DFT-r2SCAN run on Fe2Si (diiron silicide) (P-62m, hexagonal), Cu at the Fe position (Cu_Fe) (13-fold site), 1/18 substitution finished: lattice parameter along the a axis = 6.364 Å, c-axis lattice parameter = 2.958 Å, mean distance between the dopant and its 13 nearest neighbours = 2.617 Å, atomic volume change ΔΩ/Ω0 = 0.038 %
DFT-PBEsol run on hafnon (hafnium silicate), Re at the Si position (Re_Si), 25% Re doping finished: lattice parameter along the a axis = 6.600 Å, c-axis lattice parameter = 6.207 Å, mean distance between the dopant and its 4 nearest neighbours = 1.867 Å, atomic volume change ΔΩ/Ω0 = 4.601 %
DFT-r2SCAN run on In3AlAs3Sb (Pmm2) finished: lattice parameter along the a axis = 4.335 Å, unit-cell parameter b = 8.622 Å, c-axis lattice parameter = 6.120 Å
DFT-HSE06 run on Rb2NaIrCl6 (P-3m1, trigonal) finished: lattice parameter along the a axis = 7.151 Å, c-axis lattice parameter = 6.745 Å, density = 3.329 g/cm3, average nearest-neighbor distance = 2.603 Å, minimum nearest-neighbour distance = 2.360 Å